Computed values

Q: What does r2SCAN give for the SiO<sub>2</sub>/Si(001) interface with a Si dangling bond backed by two Si and one O (model 3) (0.7 Å into the Si from interface 2, total charge -1, reaction: Si-H + H in a bond of the channel → bare Si + H2) (remark: one path at one site in one model; the bonds that change differ from those named; more than one step, with one saddle converged; the same calculation in HSE06 missed its lab check)?
A: The energy of the transition state relative to the neutral dangling bond alone, H2 in the gas and an electron at the conduction edge of Si is 1.03 eV.